DFT-r2SCAN predicts that BeO in P42/mnm has a highest LO frequency of the IR-active modes of 1171 1/cm. When BeO (wurtzite, P63mc) is measured, the zone-centre LO phonon is 1085 cm⁻¹ (single crystal, A1).
r2SCAN+U gives trigonal Ir1 Mn1 O6 Sc1 in P-31c, no. 163 a root-mean-square displacement of Mn along one axis at 0 K of 0.036 Å, a root-mean-square displacement of Sc along one axis at 0 K of 0.043 Å, a root-mean-square displacement of Ir along one axis at 0 K of 0.025 Å and a root-mean-square displacement of O along one axis at 0 K of 0.054 Å.